Calculated properties

V4ZnGeC2 in P-6m2 was studied in TM, where its N(E) within ~0.2 eV of EF equals 0.592 states/eV per atom. AuNi₂Zn in I4̄m2 was studied in LAK, where its N(E) within ~0.2 eV of EF equals 1.117 states/eV per atom and its average vF equals 2.299 10⁵ m/s. Within HISS+SOC, rock-salt hafnium carbide in Fm3̄m (+1% biaxial strain parallel to (111)) is found to have a N(E) within ~0.2 eV of EF of 0.091 states/eV per atom, a total energy per atom referenced to zero strain of 4.506 meV atom⁻¹ and an avg. in-plane stress (+ = tension) of 5.781 GPa. Y₃RuZn₂ in P4/mmm was studied in HSE, where its N(E) within ~0.2 eV of EF equals 0.612 states/eV per atom.